DFT (r2SCAN) gives Li₂SiTeO₆ [R3] a ρ of 4.48 g/cm3, an energy above the lowest-energy combination of other phases of 36 meV per atom and a crystal binding energy relative to isolated atoms of 4.76 eV per atom.
DFT (r2SCAN) gives ThVO4 [I41/amd] a maximum atomic magnetic moment μ_max of 0.70 μB, a magnetization of 0.00 T and an energy advantage of parallel spin alignment over the best alternative arrangement of -5 meV per magnetic atom.